WSTe (#216)
functional: r²SCAN+D3(BJ)
formation energy: -0.48 eV atom⁻¹

Ti$_2$Pt$_2$S$_5$O$_3$ (#8)
functional: DFT-HSE06
remark: doubtful: it includes the strain energy of another functional's geometry
formation energy: -1.11 eV atom⁻¹

PdTa2S4TeSe (Cm)
functional: rev-vdW-DF2
formation energy: -0.84 eV atom⁻¹

lead zirconate (#148)
functional: DFT-PBEsol
remark: doubtful: it relaxed to a cell whose proportions differ from the given one's by over 8%
formation energy: -2.53 eV atom⁻¹

CaNiAl (#57)
functional: DFT-PBEsol
formation energy: -0.39 eV atom⁻¹

Sc4OsCl4 (C2/c)
functional: DFT-PBEsol
formation energy: -1.54 eV atom⁻¹

Y$_3$Mn$_2$Ge$_7$ (#65)
functional: DFT (LDA)
remark: doubtful: it includes the strain energy of another functional's geometry
formation energy: -0.54 eV atom⁻¹

ordered Sn$_{0.5}$Ge$_{0.5}$Se$_2$ (#112)
functional: DFT-PBEsol
formation energy: -0.24 eV atom⁻¹